First-principles data

We ran OFR2 on SnGe3SeSTe2 (space group Pm) (remark: doubtful: it includes the strain energy of another functional's geometry) and found that its energy of mixing from SnGe3Se2Te2 and SnGe3S2Te2 in the R3m structure is 4.849 meV/atom.